Formula & Symmetry & Case & Method & Remark & Workfunction [eV] \\
\hline
tetragonal Fe$_7$Si(100) surface & I4/mmm & 7.9 Å slab & HSE06 & doubtful & 4.8 \\
hexagonal Y$_2$Pd$_6$Sb$_3$(10$\bar{1}$0) surface & P$\bar{6}$2m & 6.6 Å slab & r²SCAN+SOC & - & 4.1 \\